DFT results

Compound; Symmetry; Theory; Remark; Result
Y3NS; C2/m; PBEsol; -; enthalpy of formation -1.58 eV per atom
Sc4As2Se3; Immm; HSE06; -; computed smallest direct gap 0.82 eV
Zr2MoTc; Fm-3m; PBEsol; -; "crystallographic density D_x 8.92 g/cm^3; energy above the convex hull of competing phases 109 meV per atom; electronic density of states at the Fermi level N(E_F) 1.21 per eV per atom"
Pr2MgNiO6; P31c; r2SCAN, harmonic; -; "maximum phonon wavenumber at the r2SCAN level 740 1/cm; lowest cell-doubling phonon frequency (r2SCAN, negative if imaginary) 50 1/cm; high-to-low edge ratio of the lowest-lying vibrational band gap at the r2SCAN level (1 if no gap opens) 1.04; r2SCAN rms vibrational amplitude of Ni per Cartesian direction at 0 K 0.0326 Å; Ni phonon band center from r2SCAN 380 1/cm; average force constant of the Ni atoms from the r2SCAN meta-GGA 609 N/m"
AgCdBS3; Cc; r2SCAN+rVV10; -; net magnetic moment μ 0.00 μB per atom
Li2CaSi4S4; P-3m1; G0W0@r2SCAN; -; computed minimum direct gap minus fundamental gap from G0W0, excluding exciton binding 0.00 eV
Tl4GaSi3Te9; R-3m; r2SCAN+rVV10; -; enthalpy of formation -0.16 eV per atom
MnPt5; Cmmm; r2SCAN; -; enthalpy of formation -0.36 eV per atom
bismuth phosphide; Pnma; HSE06+D3; -; computed bandgap 0.00 eV
TaReB; Pmma; r2SCAN; -; "crystallographic density D_x 16.78 g/cm^3; energy above the convex hull of competing phases 11 meV per atom; crystal binding energy relative to isolated atoms 7.86 eV per atom; electronic density of states at the Fermi level N(E_F) 0.36 per eV per atom"
Ni4GaGe3; Pmc21; r2SCAN; -; "elastic shear modulus 70 GPa; Young modulus 181 GPa"
ScCu3Ga2; P-3m1; r2SCAN; -; net magnetic moment μ 0.00 μB per atom
Pd4Ag3Zn; P4/mmm; r2SCAN; -; volume per atom 15.5 Å³/atom
Ba4PdAs2 (13-1) surface; Cc; r2SCAN+rVV10; may be polar; surface formation energy 0.68 J m⁻²
Mg2InB2; P-6m2; r2SCAN; -; computed bandgap 0.00 eV
LuYPt6 (110) surface; Fm-3m; r2SCAN; -; vacuum work function 4.31 eV
ScWO4; C2/m; r2SCAN; -; bulk modulus 217 GPa
NbC8 (10-12) surface; P6/mmm; LDA; -; surface formation energy 0.45 J m⁻²
NaZnSnSb; P212121; r2SCAN; -; "crystallographic density D_x 5.15 g/cm^3; energy above the convex hull of competing phases 63 meV per atom; crystal binding energy relative to isolated atoms 2.34 eV per atom"
Sc4TiO8; Amm2; r2SCAN; -; "crystallographic density D_x 3.56 g/cm^3; energy above the convex hull of competing phases 21 meV per atom; crystal binding energy relative to isolated atoms 7.05 eV per atom"
Mo3C2; C2/m; r2SCAN; -; line resistivity at 8 nm linewidth and 300 K (square cross-section, r2SCAN) 97.4 micro-ohm cm
SiC3; Pnnm; r2SCAN+rVV10; -; "minimum plasma energy over polarizations 1.51 eV; principal plasma energy ratio ħω_p,mid/ħω_p,max 0.51; α_sol (flat surface) 59 %; luminous transmittance in daylight (10 nm film) 88 %; plasmonic quality factor −ε_1/ε_2 at 1064 nm 1.95; reflectance at 1064 nm 60 %"
Ba5CaGa2N6; P1; r2SCAN; -; "crystallographic density D_x 5.11 g/cm^3; energy above the convex hull of competing phases 37 meV per atom; crystal binding energy relative to isolated atoms 4.03 eV per atom"
Sr2Pt2Ag; Immm; r2SCAN; -; net magnetic moment μ 0.00 μB per atom